Simulation summary

DFT-r2SCAN predicts that PtCuAl4 (R-3m) has a unit-cell parameter a of 4.118 angstrom and a lattice parameter c of 20.20 angstrom.
PET-OMat-S (machine-learned potential) gives rhombohedral ordered AgBiSe0.5S1.5 (R-3m) (remark: doubtful: the cell and its end members may not have kept one structure) a mixing enthalpy with respect to R-3m AgBiSe2 and R-3m AgBiS2 of 6.871 meV/atom.
DFT-PBEsol gives tetragonal Mn2NiZn (P4/mmm) an elastic constant C11 of 174.7 GPa, an elastic constant C12 of 138.6 GPa, an elastic constant C13 of 125.6 GPa, an elastic constant C33 of 134.9 GPa, an elastic constant C44 of 115.0 GPa and a Poisson's ratio νH in the Hill approximation of 0.327.
DFT (LDA) predicts that β-Ge3N4 (P63/m) (remark: doubtful: it includes the strain energy of another functional's geometry) has a ΔHf of -0.41 eV/atom. When Ge3N4 (phase not stated) is measured, the formation enthalpy is -68.2 kJ/mol, or -0.101 eV/atom (298 K).
PET-OMAD-S (machine-learned potential) predicts that a neutral Hf vacancy in monoclinic ordered Hf0.4Zr0.6N (C2/m) (30-atom cell, μi = μi(pure element)) has an energy of formation of 2.90 eV.
MACE-MPA-0 (machine-learned potential) gives a C atom occupying a N lattice site in hexagonal Ta2NbN3 (P-6) (site fraction 1/18) a substitution energy of 1.78 eV.
DFT (LDA) predicts that the (0 0 1) surface of C49-TiSi2 (d_slab = 8.9 Å) (remark: doubtful: it includes the strain energy of another functional's geometry) has a surface energy γ of 1.97 J/m².
DFT-PBE gives trigonal Ga2AlAs3 (P3m1) a computed largest gap near EF of 0.521 eV and a computed electronic gap between occupied and empty levels of 0.521 eV.
r2SCAN+rVV10 gives a sheet of β-HfNCl (2-layer slab) an ionisation energy of 6.85 eV.
DFT-PBEsol predicts that the (11-20) surface of CoPt (R-3m) (6.6 Å film) (remark: doubtful: it includes the strain energy of another functional's geometry) has a surface energy γ of 2.65 J/m².
optB88-vdW gives rhombohedral InSbTe3 (R3m) (remark: doubtful) a density of states within about 0.2 eV of the Fermi energy of 0.093 states/eV per atom.
DFT-r2SCAN gives the (110) surface of Nb2Mo3 (I4/mmm) (9.0 Å film) a surface energy γ of 2.73 J/m².
BLYP gives Na4Mg4Sb3P (Cm) a CBM effective mass of 0.12 m_0.
DFT-r2SCAN predicts that trigonal NiCuAl3 (P-3m1) has a unit-cell parameter a of 4.060 angstrom and a lattice parameter c of 9.790 angstrom.
DFT (LDA) predicts that the (1 1 0) surface of B2 CoAl (d_slab = 6.0 Å) has a density of states within about 0.2 eV of the Fermi energy of 0.946 states/eV per atom.
DFT-PBE gives an As atom occupying a C lattice site (next to 3 Nb and 1 Si) in hexagonal NbSiC2 (P6_3mc) (site fraction 1/16) a density of states within about 0.4 eV of the Fermi energy of 0.393 states/eV per atom.